| Crystal | Symmetry | Case | Functional | Result |
|---|---|---|---|---|
| RhLaTeO6 | #149 | temperature: 300 | Boltzmann equation in PET-MAD, on a structure that the potential relaxed and DFT didn't | MLIP-BTE mean free path Λ_50 at 50% thermal conductivity accumulation at 300 K 24.7 nm; 300 K lattice thermal conductivity (LTC) along a from the Peierls–Boltzmann equation using a machine-learned potential 6.71 W/m-K; κ_lat along the b axis at 300 K from the phonon Boltzmann equation with a machine-learned potential 6.71 W/m-K; κ_L,c(300 K) from MLIP + phonon BTE 4.93 W/m-K |
| TiZnTeO6 | #102 | temperature: 300 | Boltzmann equation in PET-MAD, on a structure that the potential relaxed and DFT didn't | MLIP-BTE mean free path Λ_50 at 50% thermal conductivity accumulation at 300 K 41.0 nm; 300 K lattice thermal conductivity (LTC) along a from the Peierls–Boltzmann equation using a machine-learned potential 7.95 W/m-K; κ_lat along the b axis at 300 K from the phonon Boltzmann equation with a machine-learned potential 7.95 W/m-K; κ_L,c(300 K) from MLIP + phonon BTE 7.83 W/m-K |
| Fe4As2O9 | #55 | temperature: 300 | Boltzmann equation in PET-OMat, on a structure that the potential relaxed and DFT didn't | MLIP-BTE mean free path Λ_50 at 50% thermal conductivity accumulation at 300 K 28.4 nm; 300 K lattice thermal conductivity (LTC) along a from the Peierls–Boltzmann equation using a machine-learned potential 3.93 W/m-K |
| MgZnAsI | R-3m | temperature: 300 | Boltzmann equation in PET-MAD, on a structure that the potential relaxed and DFT didn't | MLIP-BTE mean free path Λ_50 at 50% thermal conductivity accumulation at 300 K 14.6 nm |